| crystal | case | method | remark | core-level Ni 2p3/2 binding energy (from the Fermi level, calibrated to one measured line) [eV] |
|---|---|---|---|---|
| bare NiSi(010), in the setting Pnma, whose b is the shortest axis | surface Ni atom (bonded to 4 Si, and to I of the adsorbate; 0.1 Å above the adsorbate-free surface's top heavy atom; one of 2 alike) beside intact adsorbed SiI4, coverage 0.89 per nm² | r2SCAN ΔSCF on r2SCAN+rVV10 geometries | its lab check passed, but had no case like this; the thin slab distorts; the surface is metastable, as it has a lower form; partly dissociated, with a bond stretched by over 18%; its calibration, in a metal, may not carry over; at best metastable, as a reacted form is lower | 852.99 |